First-principles data

rVV10 predicts that indium replacing tin (next to 6 Se) in Sn2Ge2S3Se5 (space group P3m1, no. 156) (1 of 6 replaced) (remark: doubtful: it relaxed to a cell whose proportions differ from the given one's by over 8%) has an energy of substitution of 0.3 eV.
DFT-r2SCAN predicts that phosphorus replacing nitrogen (site 1 of 3) in Al5BN3As3 (space group P3m1, no. 156) (1 of 12 replaced) has an energy of substitution of 1.1 eV.
DFT-PBEsol predicts that Sr3PbTe4 (strontium lead telluride) (space group P4/mmm, no. 123) has a mean atomic volume of 35 Å^3/atom.
PET-OMat-S (machine-learned potential) gives a neutral antimony vacancy (site 6 of 7) in InAl6Sb7 (indium aluminum antimonide) (space group R3m, no. 160) (42-atom cell, chemical potentials of the pure elements) an energy of formation of 3.1 eV.
DFT-PBEsol predicts that the (10-11) surface of HfNi6Ge6 (space group P6/mmm) (7.6 Å film) has a N(E) within ~0.2 eV of EF of 0.804 states/eV per atom.
rVV10 gives a 2D form of Hf3VS2Se6 (space group Cm, no. 8) (2-layer-thick film) a magnetic moment per atom of 0.1 μB per atom.
Stillinger-Weber (force field) predicts that Cd2Zn2Te3S (space group Cm, no. 8) has a B0 of 55 GPa.
DFT-r2SCAN predicts that Ba5CaMg4 (space group P4/mmm) has a theoretical Eg of 0.0 eV.
BEEF-vdW predicts that a (100) slab of BaZnP (barium zinc phosphide) (space group C2/m, no. 12) (11.4 Å thick) has a theoretical Eg of 0.2 eV.
DFT-HSE06 gives tin replacing molybdenum in intermetallic MoAl5 (space group P6322, no. 182) (1 of 8 replaced) a N(E) within ~0.4 eV of EF of 0.260 states/eV per atom.
MN15-L predicts that intermetallic BaZnGa (space group P-6m2, no. 187) has a N(E) within ~0.4 eV of EF of 0.880 states/eV per atom.
DFT-r2SCAN gives an intermetallic Hf2IrCo2(100) slab (space group P4/mbm, no. 127) (9.9 Å thick) a ⟨dNN⟩ of 2.442 angstrom, a distance between the top and bottom atomic planes of the slab of 8.719 angstrom and a minimum distance between any two atoms of 2.223 angstrom.
DFT-HSE06 gives BaVAsO6 (space group P312, no. 149) a theoretical widest DOS gap near the Fermi level EF of 2.928 eV and a theoretical HOMO-LUMO gap of 2.928 eV.
SevenNet-l3i5 (machine-learned potential) predicts that neutral copper on the nickel site in intermetallic Ba2NiCu (space group R3m, no. 160) (28-atom cell, chemical potentials of the pure elements) has an energy of formation of 0.0 eV.
DFT-r2SCAN predicts that sulfur replacing phosphorus in Ba2MgP2 (barium magnesium phosphide) (space group Ibam, no. 72) (1 of 12 replaced) has an energy of substitution of -1.0 eV.
EV93 predicts that a (100) slab of ZrS2 (zirconium sulfide) (space group P21/m, no. 11) (4.8 Å thick) has an E_vac − E_CBM of 4.4 eV.